Computed values

BaPd(NO₂)₄·H₂O (space group P2₁/c, monoclinic) | DFT-r2SCAN | energy spacing of the two uppermost valence bands 0.00 eV
YAgCr₂O₈ (space group I4̄m2, tetragonal) | DFT-r2SCAN | energy spacing of the two uppermost valence bands 0.35 eV